Calculated properties

| Formula | Case | Method | Remark | Isotropic ⁶⁷Zn hyperfine coupling [MHz] | Principal ⁶⁷Zn hyperfine value (smallest in size) [MHz] | Principal ⁶⁷Zn hyperfine value (middle in size) [MHz] | Principal ⁶⁷Zn hyperfine value (largest in size) [MHz] |
|---|---|---|---|---|---|---|---|
| a-InGaZnO4 cooled at a rate of 270 × 10¹² K/s | Zn atom (neighbours O at 1.96, 1.99, 2.01 and 2.03 Å; H at 1.79 Å; nearest metal Ga at 3.06 Å; 1.79 Å from the defect) at interstitial H (charge 0; as H on metal; nearest metals Zn at 1.8 Å, Ga at 2.3 Å, Zn at 2.4 Å, Ga at 2.5 Å and Ga at 3.3 Å) | LAK on r2SCAN geometries | a learned potential made the glass; the structure isn't a minimum in HSE06; the isotropic part lacks core polarization; this form is never the stable one in HSE06 | -13.9 | 4.2 | -21.3 | -24.6 |